Computed values

We ran HSE on LaSc2Al3 (space group P4/mmm, #123) (remark: without LO-TO splitting) and found that its highest-frequency Γ mode without LO–TO splitting is 274 cm⁻¹.
We ran r2SCAN+SOC on NbVC (space group P21/m) and found that its density of states N(E) averaged over approximately E_F ± 0.2 eV is 0.438 states/eV per atom.
We ran GGA-PBEsol on MgCdHg3S5 (space group R3m, #160) ((10-10) in-plane biaxial strain of -4.5%, no out-of-plane cell relaxation) and found that its energy relative to the unstrained structure is 44.03 meV/atom and its direction-averaged in-plane stress σ_ip (positive for tension) is -6.713 GPa.
When ZnSbO2F (space group P2_1/m, #11) is calculated with rVV10, the cell volume per atom is 14.2 Å³/atom.
When Pd2Si (space group Fm-3m) is calculated with MACE-MPA-0 (machine-learned potential), the bulk modulus K is 137 GPa.
We ran r²SCAN on Y2AsBi (space group P4/nmm, #129) and found that its frequency of the lowest Γ-point optical mode (negative values denote imaginary frequencies) is -45.68 cm⁻¹.
When Cd3HgSe2STe (space group Cm, #8) is calculated with AM05, the formation energy is -0.44 eV per atom.
We ran r²SCAN on Ag2HgGeTe4 (space group I-4) (-0.75% biaxial strain in the (001) plane) and found that its energy relative to the unstrained structure is 0.437 meV/atom and its direction-averaged in-plane stress σ_ip (positive for tension) is -0.300 GPa.